First-principles data

the yttrium aluminum sulfide Y$_{2}$Al$_{3}$S$_{6}$ (No. 5) was studied in PBEsol (remark: doubtful: the cell and its end members may not have kept one structure), where its Al$_{5}$S$_{6}$–Y$_{5}$S$_{6}$ mixing energy (C2/m endmembers as reference) equals 99.66 meV atom⁻¹.